crystal	symmetry	system	method	remark	result	measured
AlBAsSb	Pmm2	-	DFT (r2SCAN)	-	ΔHf 0.09 eV per atom	-
Ag3AsS4	I-42m	-	r2SCAN+D4+SOC	-	ΔHf -0.19 eV per atom	-
Sr2MgSb2	Cmc21	-2.4% uniaxial strain along [001]	hybrid DFT (HSE06)	-	longest center-to-vertex distance in the Sb coordination polyhedron 3.467 Å; avg. transverse strain εT 0.610 %	-
YCuAu2	I4/mmm	-	DFT-LDA	-	electronic density of states near the Fermi level (within about 0.2 eV) 0.493 states/eV per atom; mean magnitude of the group velocity on the Fermi surface 7.330 10⁵ m/s	-
Mg3Nb2O8	C2/m	-3% uniaxial strain along [001]	DFT-LDA	-	elastic strain energy 4.620 meV atom⁻¹; applied uniaxial stress (σ > 0 for tension) -3.798 GPa	-
Zn2Sn2P3As	C2	-	DFT (PBEsol)	-	unit-cell parameter a 12.73 Å; b 5.668 Å; c-axis lattice parameter 5.681 Å; volumetric mass density 4.854 g/cm³; ⟨dNN⟩ 2.410 Å; β (conventional cell) 116.5 °	-
HfPd6Cd	P4/mmm	-	PET-OMat-S (machine-learned potential)	-	bulk modulus 149 GPa	-
SrTiIrGa	F-43m	-	SevenNet-l3i5 (machine-learned potential)	-	ΔHf -0.09 eV per atom	-
TaNi6Cd	P4/mmm	-	HISS	-	average volume per atom 12.1 A^3/atom	-
NaGaGe	P6_3/mmc	-	EV93	doubtful	mean high-frequency relative permittivity 27.18; long-wavelength refractive index n∞ averaged over polarisation directions 5.214	-
Al4NAs3	Amm2	-	hybrid DFT (HSE06)	-	average volume per atom 19.2 A^3/atom	-
Sr2LaFeO6	Fm-3m	on the lattice of Ba2LaFeO6	DFT (r2SCAN)	-	maximum site-projected spin moment 2.612 μB	-
SnTaGe2	Pmc2_1	-	hybrid DFT (HSE06)	-	ΔHf 0.30 eV per atom	-
ZrNbO4F	P222_1	-	SevenNet-l3i5 (machine-learned potential)	-	bulk modulus 131 GPa	-
InGa3TeSe3	Cm	-	HSE06+D3(BJ)	-	electron effective mass m* 0.14 m0	-
V4CoAg	P4/mmm	on the lattice of Ti4CoAg	SevenNet-l3i5 (machine-learned potential)	without LO-TO splitting	maximum zone-center phonon frequency (no LO-TO splitting) 222 cm⁻¹	-
B3N2As	I-4m2	-	DFT (PBEsol)	-	average volume per atom 8.1 A^3/atom	-
Ge3Si2C	P3m1	-	PET-OMat-S (machine-learned potential)	without LO-TO splitting	maximum zone-center phonon frequency (no LO-TO splitting) 722 cm⁻¹	-
LiSrAs	P4/nmm	on the lattice of LiSrP	DFT (r2SCAN)	-	frequency of the lowest Γ-point optical mode (negative values denote imaginary frequencies) 98.02 cm⁻¹	-
In2GaAsSb2	P3m1	-	SG4	-	bulk modulus 50 GPa	-
Ti2Ta3WC3	P3m1	-	DFT (PBEsol)	-	electronic density of states near the Fermi level (within about 0.2 eV) 0.650 states/eV per atom	-
Na2Ga2OSe3	C2	-	HISS	-	theoretical lowest direct bandgap 3.569 eV; hole eff. mass (directional harmonic avg.) 1.201 m0; shear modulus (VRH average) 16.52 GPa; Young's modulus (Voigt–Reuss–Hill average) 43.42 GPa; Poisson's ratio from the Hill-averaged bulk and shear moduli 0.314; polycrystalline longitudinal elastic wave velocity vl 3.860 km s⁻¹	-
As2SSe2	R-3m	-	B1WC	-	theoretical band gap 1.02 eV	As2SSe2 (amorphous): optical gap = 1.94 eV
BaGaAlS4	P4/nbm	-	BLYP	-	ΔHf -1.44 eV per atom	-